First-principles data

When the P21/c monoclinic phase of ZrO2 with Ba dopants at 9.38% of cation sites and charge-neutralizing O vacancies at 4.69% of sites (cell and ions relaxed to zero stress, single Zr29Ba3O61 SQS cell) is calculated with r2SCAN+rVV10, the crystallographic density is 5.795 g/cm^3 and the effective frequency of the polar phonons is 324 cm⁻¹.
When wurtzite AlN with Y on 25% of the cation sites, with the dopants confined to every second basal plane (stress-free, Al36Y12N48 cell) is calculated with r2SCAN+rVV10, the crystallographic density is 3.880 g/cm^3, the effective polar phonon frequency (⊥ c) is 557 cm⁻¹ and the effective polar phonon frequency (∥ c) is 535 cm⁻¹.
When solid Ga(C9H21Sb)(tBu)3 (C9H21Sb has SMILES C[CH](C)[Sb]([CH](C)C)[CH](C)C) (molecular crystal in the P21/c structure, primitive cell of 4 formula units) is calculated with rev-vdW-DF2, the dens. is 1.355 g/cm^3 and the lattice repeat distance along the unique axis is 8.984 Å.
We ran r2SCAN+rVV10 on wurtzite AlN with Y on 16.7% of the cation sites ((0001) film at +1% biaxial strain, one quasi-random Al40Y8N48 cell) and found that its crystallographic density is 3.687 g/cm^3, its effective polar phonon frequency (⊥ c) is 587 cm⁻¹ and its effective polar phonon frequency (∥ c) is 508 cm⁻¹.